Calculated properties

compound; symmetry; case; functional; remark; ⁹¹Zr dipolar hyperfine term T (A∥ = a_iso + 2T) [MHz]
ordered Hf0.5Zr0.5O2; Pc; F–W defect pair (F(O)–W(Hf)), polar orthorhombic phase, Hf and Zr in alternate (001) planes, charge 0, spin 3/2, on the O site with 2 Hf and 1 Zr at a mean 2.11 Å, about C1 symmetry, nucleus: Zr with 7 O at 2.04 to 2.25 Å, 3.35 Å from the atom with the most spin; DD-PBE0 on HSE06 geometries; "hardly checked against measurements for such a metal; the isotropic part lacks core polarization"; 0.31
monoclinic zirconium oxide; P21/c; Cl–F defect pair (Cl(O)–F(O)), charge -1, spin 1/2, on the O site with 3 Zr at a mean 2.09 Å and the O site with 3 Zr at a mean 2.09 Å, about C1 symmetry, nucleus: Zr with 7 O at 2.06 to 2.26 Å, 3.19 Å from the atom with the most spin; DD-PBE0 on HSE06 geometries; "hardly checked against measurements for such a metal; this charge is never the stable one; the orbital term is left out, and may be large; the isotropic part lacks core polarization"; -5.88
monoclinic HfO2; P21/c; C on O's site next to Zr on Hf's site, charge +1, spin 1/2, on the O site with 3 Hf at a mean 2.08 Å, about C1 symmetry, nucleus: Zr with 6 O at 2.08 to 2.22 Å and 1 C at 2.14 Å, part of the defect, 2.14 Å from the atom with the most spin; r2SCAN on HSE06 geometries; "the isotropic part lacks core polarization; in a test radical the isotropic part was over 25% off the all-electron value"; -2.17
zirconium(IV) silicate; I41/amd; vacancy–H defect pair (V(O)–H(i)), charge -2, spin 1/2, about C1 symmetry, nucleus: Zr with 1 H at 2.02 Å and 7 O at 2.11 to 2.33 Å, 3.15 Å from the atom with the most spin; DD-PBE0 on HSE06 geometries; "hardly checked against measurements for such a metal; the orbital term is left out, and may be large; the isotropic part lacks core polarization"; -9.39